Calculated properties

| formula | system | method | remark | substitutional B energy relative to the most stable B site there [eV] | relative stability of the B interstitial (energy above the lowest-energy B state there) [eV] |
|---|---|---|---|---|---|
| B diffusion along the coincidence interface of W(110) with N-terminated TiN(111) | matched at 14:13 surface cells, rotated by 0.8°, TiN strained by 0.8% and -2.2% | r2SCAN | this method missed its lab check; an idealized interface | 0.53 | 0.00 |